Simulation summary

Formula; Symmetry; System; Theory; Remark; Result
the gas-phase dissociation ZrF4(thf)⁻ → ZrF3(thf)⁻ + F; -; thf: tetrahydrofuran; ωB97M-V//ωB97X-D3(BJ); "not checked against measurements; the ion is at best metastable; a dipole-bound anion wouldn't show in this basis"; dissociation energy at 0 K 6.25 eV
Si dangling bond with three Si back-bonds in the near-interface region of Si(001) covered by HfSiO4; -; 0.6 Å into the Si from interface 1, the upper (001) face of Si against HfSiO4, total charge 0, reaction: Si-H → bare Si + H in a nearby bond; r²SCAN; "one path at one site in one model; only H's modes are counted; the same calculation in HSE06 missed its lab check"; "zero-point correction to the forward barrier (with hydrogen) -0.072 eV; zero-point correction to the forward barrier (with deuterium) -0.051 eV; zero-point correction to the reverse barrier (with hydrogen) -0.065 eV; zero-point correction to the reverse barrier (with deuterium) -0.046 eV; zero-point correction to the reaction energy (with hydrogen) -0.008 eV; zero-point correction to the reaction energy (with deuterium) -0.006 eV"
SiH2(NEt2)2 adsorbed on Mo(110), with half a layer of O in threefold hollows (2×1); -; coverage 0.55 per nm², reacted: split into SiC8H21N2 (on O) and H (on Mo), 1 Si-H bond opened; rev-vdW-DF2; "not checked against measurements; other products may be lower"; reactive adsorption energy from the gas (negative if exothermic) -2.11 eV
a single W adatom on Cu(100) with Si in a quarter of its top layer; -; -; GGA-PBEsol; "not checked against measurements; the adatom is metastable, as it's lower once it enters or rearranges the surface; functionals disagree on its spin; the added element's arrangement is assumed"; "hopping diffusion barrier in the easiest direction 1.372 eV; barrier for exchange with a surface atom 0.030 eV"
clean Si(001)-2×1; -; "reaction SnCl2(g) → SnCl2* (addition to dangling bonds; the Sn atom bridges the two sites) at the two atoms of one dimer (bare Ge and bare Ge), 2.36 nm² cell"; r²SCAN+rVV10; not checked against measurements; reaction energy (from the separated reactants to the product) -1.14 eV
gas-phase dissociation SnCl3(NHMe) → SnCl2(NHMe) + Cl; -; -; r²SCAN-D4//ωB97X-D3(BJ); not checked against measurements; bond dissociation energy at 0 K 3.37 eV
layered hexagonal (held flat) Al0.75Sc0.25N with Zr on 18.8% of the cation sites and compensating vacancies on 6.25% of the cation sites; -; stress-free, one quasi-random Al24Sc12Zr9N48 cell; r²SCAN; not checked against measurements; "lattice constant a 3.499 Å; lattice constant c 4.423 Å"
α-quartz SiO2; #154; Cu interstitial, net magnetization 0 μB (q = +1), 1 μB (q = 0); HSE; one charge is never the lowest (negative U); "transition level above valence band (+1/0) 6.50 eV; transition level below conduction band (+1/0) 1.32 eV"
amorphous mixed oxide of indium, gallium and zinc in the atomic proportions 2:1:1; -; O atom (neighbours In at 2.15 Å (which has 5 O), In at 2.17 Å (6 O), In at 2.18 Å (6 O), In at 2.45 Å (6 O)), non-defective cell, melt-quench realization 4, spectrum broadened by 1 eV, photon energies calibrated using the experimental ZnO peak; r²SCAN with a full core hole; "not checked against measurements; a learned potential made the glass"; "peak cross-section of the O K-edge absorption (1st of 3 peaks) 1.08 Mb; peak cross-section of the O K-edge absorption (2nd of 3 peaks) 0.86 Mb; peak cross-section of the O K-edge absorption (3rd of 3 peaks) 0.41 Mb"
hexagonal LaLuO3 with 4H stacking; -; at zero stress; HSE06 on r²SCAN+rVV10 geometries; "not checked against measurements; the 4H hexagonal cell is probably only metastable; the 4H hexagonal cell's phonons weren't tested"; energy relative to the perovskite phase 568.2 meV per formula unit
a-Al2O3; -; reaction Al-O + HCl → Al-Cl + H-O of one molecule with one Al-O bond, attack at the Al of one AlO5 unit, 1.83 Å bond taken as typical, leaving O shared by 3 Al at 98° and 107° to this bond; rev-vdW-DF2 on r²SCAN+rVV10 geometries; "the same calculation in r2SCAN+rVV10 missed its lab check on reaction energies; a learned potential made the glass; other bonds change too; the search is unsure in glasses with a metal; the molecule falls apart with no barrier; the attacked bond doesn't fully break"; reaction energy (from the free gas and the empty glass, negative if favourable) 3.66 eV
Ta–N bond cleavage in TaO(OH)2-NHTaO(OH)2 (a cluster model of an oxidized tantalum nitride surface) by HF2⁻ in aqueous solution; -; 3 added explicit waters, c(etchant) = 1 mol/L, via initial addition of the new group to the metal; ωB97M-V/SMD//B3LYP-D4; "this method missed its lab check; the change with temperature is unreliable; the metal has fewer neighbors than in many solids, so may react far more easily than its film; the metal may hold too few waters; ωB97M-V's barriers on metals are below measured ones; forms with a further bridge, which can be much lower, were left out"; "Gibbs energy barrier at 80 °C (largest rise from the reactants or any minimum reached first) 52.5 kJ/mol; log10 of the Eyring rate per bond in s⁻¹ (80 °C, 1 mol/L of etchant) 5.1"
gas-phase dissociative electron attachment e⁻ + GaH(OMe)2 → GaH(OMe) + OCH3⁻; -; -; PBE0-D3(BJ)//ωB97X-D3(BJ); not checked against measurements; thermochemical threshold energy at 0 K 2.25 eV
polar orthorhombic Hf0.5Zr0.5O2 doped with 6.25% Al (cation-site basis) with both compensating (1.56%) and uncompensated (3.12%) vacancies on the O sites; -; no applied stress, one SQS realization with cell contents Hf15Zr15Al2O61; r²SCAN+rVV10; -; "effective coordination number of O 3.3; mean bond length of O 2.113 Å"
clean Ru(0001) surface; -; "reaction RuCp2 → C10H9Ru* + H* (by C-H scission; RuCp2 = bis(cyclopentadienyl)ruthenium) at a full inhibitor layer of butanethiol (bound by BuSH → C4H9S* + ½ H2; 5.7 per nm²), less one molecule per cell,, 1.57 nm² surface unit cell"; r²SCAN+rVV10; "not checked against measurements; an unconfirmed saddle"; "transition-state energy (relative to the separated reactants) 0.65 eV; activation barrier (from the adsorbed state) 1.23 eV; shift of the transition-state energy by the inhibitor (inhibited less uninhibited surface, each at its best site) 2.73 eV"
H2S on Si(100)-(2×1) bearing an OH–H pair on every dimer in the same-side (non-alternating) arrangement along the row; -; molecular adsorption, coverage 0.85 nm⁻²; CCSD(T)-corrected RPA+rSE//r²SCAN+rVV10; not checked against measurements; adsorption energy (negative if bound) -0.38 eV
Ge–O bond cleavage in GeH2(SiH3)-OH (a cluster model of SiGe) by H3PO4 in aqueous solution; -; microsolvated by 3 extra waters, 1 mol/L etchant, associative route; ωB97M-V/C-PCM//B3LYP-D4; "this method missed its lab check; no saddle was found, so a constrained structure stands in for it"; Gibbs energy of the second transition state relative to the separated reactants (Ge-O breaks, 25 °C) 9.9 kJ/mol
clean Si-Co-Si trilayer-terminated CoSi2(111); -; "surface Co atom (bonded to 7 Si, and to Si of the adsorbate; 0.5 Å below the adsorbate-free surface's top heavy atom) beside intact adsorbed SiF2, at a coverage of 0.91/nm²"; r²SCAN on r²SCAN+rVV10 geometries; -; "Bader charge of Co (ground state) -1.15 e; Bader charge of Co (with the core hole, counting its charge) -0.83 e"
trigonal Pt2Al3; #164; off-center substitutional C at the Pt site; LAK + defect scattering theory; not checked against measurements; residual resistivity in the dilute limit (averaged over directions) 53.5 μΩ cm per at.%
3C-SiC; -; Zr substitutional on C, charge state +2, off-site Zr (interstitial–vacancy-like), free-carrier scattering neglected, defect concentration 1×10²⁰ cm⁻³; r²SCAN + T-matrix and Boltzmann transport; "this method missed its lab check on dopants that give free carriers; the defect's scattering is probably a little low"; "mean phonon-defect scattering rate from the force-constant change alone (2 THz) 0.57 ns⁻¹; mean phonon-defect scattering rate from the force-constant change alone (3 THz) 3.5 ns⁻¹; mean phonon-defect scattering rate from the force-constant change alone (4 THz) 16 ns⁻¹; mean phonon-defect scattering rate from the force-constant change alone (6 THz) 290 ns⁻¹; mean phonon-defect scattering rate from the force-constant change alone (8 THz) 220 ns⁻¹; mean phonon-defect scattering rate from the force-constant change alone (12 THz) 200 ns⁻¹"
gas-phase reaction Al(C2H5)2I → Al(C2H5)(CH2)I + CH3; -; -; a collision-limit estimate on PBE0-D3(BJ) with Lindemann falloff; not checked against measurements; log10 of an upper bound on the rate constant in s⁻¹ (300 °C, in 100 Pa of N2) -11.8
N_O with added H near the a-HfO2/a-InGaZn4O7 interface; -; d_int = 2.7 Å (in a-InGaZn4O7, from interface #1); r²SCAN; "one site in one model; not checked against measurements"; binding energy (positive if bound) relative to interstitial H 5.8 Å into the amorphous InGaZn4O7 (Fermi level at the CBM of amorphous InGaZn4O7) 1.34 eV
gas-phase reaction Mo(OEt)6 + H2O → Mo(OH)(OEt)5 + EtOH; -; -; ωB97M-V//PBE0-D3(BJ); not checked against measurements; "reaction enthalpy at 298 K 23.2 kJ/mol; Gibbs energy of reaction at 298 K and 1 bar 10 kJ/mol; Gibbs energy of reaction at 500 K and 1 bar 1 kJ/mol; Gibbs energy of reaction at 700 K and 1 bar -8 kJ/mol"
NiSi; Pnma; dissolved Na, rich limits set by the pure elements or spontaneous vacancies, ignoring other compounds; PBEsol on r²SCAN geometries; not checked against measurements; "equilibrium activation energy of diffusion as an interstitial, from its most stable site (Ni-rich) 4.76 eV; equilibrium activation energy of diffusion as an interstitial, from its most stable site (Si-rich) 3.58 eV"